First-principles data

RPBE run on diffusion of the pair of substitutional Cl and a vacancy on N sites along the Σ7 (21-30) twin boundary in WC-type TaN (remark: not checked against measurements; not relaxed in its magnetic state) finished: point-defect segregation energy from bulk TaN (negative if exothermic) = -4.94 eV